Simulation summary

According to r²SCAN, Ti4Ni3 (P6/mmm, hexagonal) has a V/N of 13.6 Å^3/atom. At the r²SCAN level, NbRuPd2 (P4/mmm, tetragonal) shows an E_f of -0.30 eV atom⁻¹. At the r2SCAN+rVV10 level, SrGeO3 (Pm-3m, cubic) shows a magnetic moment per atom of 0.00 μB/atom. According to r²SCAN, Sc3TiFe2Si4 (Cm, monoclinic) has a crystal density of 4.26 g/cc, a crystal binding energy relative to isolated atoms of 5.16 eV atom⁻¹ and a N(E_F) of 0.537 per eV per atom. At the HSE level, BiHgO2I (P2_1/m, monoclinic) shows an E_f of -0.73 eV atom⁻¹. At the GGA-PBE level, HfTa2Ni2Si3 (Cmcm, orthorhombic) shows a magnetic moment per atom of 0.00 μB/atom. According to r²SCAN, LiFeF4 (P-1) has a V/N of 11.1 Å^3/atom. According to r²SCAN, Sc2Ni3CuSi4 (P-4m2, tetragonal) has a crystal density of 5.28 g/cc, an E_compound − E_competing phases of 1 meV/atom, a crystal binding energy relative to isolated atoms of 5.19 eV atom⁻¹ and a N(E_F) of 0.47 per eV per atom. According to HSE, LiRuO3 (R3c, rhombohedral) has a V/N of 9.6 Å^3/atom. According to r²SCAN, Cu3Mn4F14 (P3, trigonal) has a magnetic moment per atom of 0.81 μB/atom. At the r²SCAN level, ThSnI (P4/nmm) shows a magnetic moment per atom of 0.00 μB/atom. According to r²SCAN, KPH2 (P2_1/m, monoclinic) has an E_f of -0.35 eV atom⁻¹.